## Ca2VO3(AsO4) [Cm]
DFT-r2SCAN results
conduction-band effective mass at 20° from the normal to the (001) plane: 6.2 m_0
effective electron mass in the b direction: 12 m_0
conduction-band effective mass at 20° from the a axis: 19 m_0